DFT-LDA run on CoAuSn4, (10-10)-oriented film, parent-cubic {211} orientation, thickness of about 8 Å, with replacement of the outermost tin by antimony (remark: doubtful: a label or description may not fit the structure that was computed) finished: D(E) averaged from about 0.2 eV below to about 0.2 eV above E_F = 0.565 states/eV per atom
GGA-PBEsol run on Sc5Co4Pd (space group P4/mmm), (110) surface, 4.3 Å film finished: D(E) averaged from about 0.2 eV below to about 0.2 eV above E_F = 1.086 states/eV per atom